Simulation summary

When monoclinic ordered Al0.5In0.5Cl3 (space group C2/c, #15) is calculated with MACE-MPA-0+D3(BJ) (machine-learned potential), the bulk modulus is 18 GPa.